Calculated properties

Measurements on WTe2 (Pmn21) find a density of 9.43 g/cm³. Calculations on 2H-WTe2 (space group P63/mmc) with r2SCAN+rVV10 yield a lattice constant a of 3.539 Å, a unit cell dimension c of 14.21 Å, a crystal density of 9.460 g cm⁻³, a mean NN distance of 2.723 Å and a mean Te–neighbor distance (3 nearest neighbors) of 2.723 Å. With SOGGA, we obtain for Pb3 S2 Se4 Sn3 (space group C2) an E_f of -0.48 eV per atom. Calculations on Ge2 Lu2 O7 (space group C2/m) with HSE06+BSE yield an index of refraction at 589 nm (excitons included) of 1.913. With HSE06 hybrid DFT, we obtain for Li1 Na1 S1 (space group P4/nmm) a mean atomic volume of 17.5 Å³/atom.